DFT results

compound; space group; system; theory; remark; result
4H-SiC; -; Mn replacing C, 4H polytype, quasi-cubic (k) C site, charge +2, 3 unpaired electrons, Mn relaxed off the site, like an interstitial beside a vacancy, no free-carrier scattering, 1e20 defects/cm³; PBEsol (partly with r2SCAN force constants) + T-matrix and Boltzmann transport; "the same calculation in r2SCAN missed its lab check on dopants that give free carriers; the defect's scattering is probably a little low; leaves out scattering by the defect's spin or reorientation; from a small supercell, whose images affect the defect strongly"; "mean phonon-defect scattering rate (2 THz) 1.6 ns⁻¹; mean phonon-defect scattering rate (3 THz) 52 ns⁻¹; mean phonon-defect scattering rate (4 THz) 97 ns⁻¹; mean phonon-defect scattering rate (6 THz) 200 ns⁻¹; mean phonon-defect scattering rate (8 THz) 200 ns⁻¹; mean phonon-defect scattering rate (12 THz) 180 ns⁻¹"
ZnInGaO4; R3m; O vacancy, ordered model, (1 Ga + 3 In)-coordinated O site, charge +2, no free-carrier scattering, 1e20 defects/cm³; PBEsol (partly with r2SCAN force constants) + T-matrix and Boltzmann transport; "the same calculation in r2SCAN missed its lab check on dopants that give free carriers; the defect's scattering is probably a little low; the real, disordered material conducts heat much less well; a lower structure may have been missed; this charge state may not be the stable one"; "mean phonon-defect scattering rate (0.5 THz) 0.025 ns⁻¹; mean phonon-defect scattering rate (1 THz) 0.42 ns⁻¹; mean phonon-defect scattering rate (1.5 THz) 2.4 ns⁻¹; mean phonon-defect scattering rate (2 THz) 27 ns⁻¹; mean phonon-defect scattering rate (3 THz) 46 ns⁻¹; mean phonon-defect scattering rate (4 THz) 82 ns⁻¹"